{"compound": "C8H10BaN4O8", "space_group": "P-1", "method": "r2SCAN+rVV10", "number of 2p electrons per nitrogen atom in filled states": 3.9, "centre of gravity of the occupied N 2p states with respect to the top of the valence band [eV]": -6.43, "number of 1s electrons per hydrogen atom in filled states": 0.5, "centre of gravity of the occupied H 1s states with respect to the top of the valence band [eV]": -7.34}